First-principles data

When Al on Si's site next to interstitial C in 4H-SiC (P63mc) (4H polytype, charge +1, Cs symmetry) is calculated with HSE06 at r²SCAN's lattice, the d(C–C) at the defect is 1.245 Å.